amorphous HfO$_2$ with a surface fluorine density of 6.7 nm⁻², surface O atom (bonded to 2 Hf, and to O of the adsorbate; 2.3 Å below the adsorbate-free surface's top heavy atom) beside adsorbed atomic O, at a coverage of 0.84/nm² / PBEsol ΔSCF on r2SCAN+rVV10 geometries (remark: its lab check passed, but had no case like this; one small patch, and a learned potential made the glass; the surface is metastable, as it has a lower form; a bond of the surface opens; less sure, as electrons probably drifted into a level that the hole pulls down) / core-level O 1s binding energy (from the vacuum level of the adsorbate-free surface, calibrated to one measured line) 538.17 eV / core-level O 1s binding-energy shift (relative to the substrate's own line) 2.39 eV
OCH$_3$-functionalized α-cristobalite SiO$_2$(101) (4.9 groups/nm²), O atom (in OH; bonded to H, and to C of the surface; accepting an H bond from O, donating an H bond to O) of reacted H2O (split into CH4O (with CH3 from the slab, with no bond to the surface) and H (on O)), at a coverage of 0.61/nm² / HSE06 ΔSCF on r2SCAN+rVV10 geometries (remark: its lab check passed, but had no case like this; other products may be lower) / core-level O 1s binding energy (from the vacuum level of the adsorbate-free surface, calibrated to one measured line) 537.68 eV / core-level O 1s binding-energy shift (relative to the substrate's own line) 0.88 eV
In$_2$O$_3$(111) (bixbyite, clean surface), surface O atom (bonded to 3 In, and to Ti of the adsorbate; 0.5 Å below the adsorbate-free surface's top heavy atom; O-In 2.19 to 2.23 Å, O-adsorbate Ti 2.12 Å) beside reacted TiCl4 (split into Cl3Ti (on In and O) and Cl (on In)), at a coverage of 0.56/nm² / r2SCAN ΔSCF on r2SCAN+rVV10 geometries (remark: its lab check passed, but had no case like this; other products may be lower) / core-level O 1s binding energy (from the vacuum level of the adsorbate-free surface, calibrated to one measured line) 535.39 eV / core-level O 1s binding-energy shift (relative to the substrate's own line) 0.45 eV / initial-state part of the O 1s shift (relative to the substrate's own line) 0.44 eV / final-state (screening) part of the O 1s shift (relative to the substrate's own line) 0.01 eV
am-InGaZnO$_4$ with a surface OH concentration of 6.9 per nm², O atom (in a molecule with no bond to the surface; bonded to C; one of 2 alike) of intact adsorbed CoCp(CO)2, at a coverage of 0.86/nm² / PBEsol ΔSCF on r2SCAN+rVV10 geometries (remark: its lab check passed, but had no case like this; one small patch, and a learned potential made the glass; the surface is metastable, as it has a lower form) / core-level O 1s binding energy (from the vacuum level of the adsorbate-free surface, calibrated to one measured line) 538.60 eV / core-level O 1s binding-energy shift (relative to the substrate's own line) 3.96 eV